Computed values

Compound & Functional & Favoured charge state q for EF in the middle of the gap [e] \\
\hline
Al_S defect in a free-standing 2H-MoS2 monolayer & rev-vdW-DF2 & 0.00 \\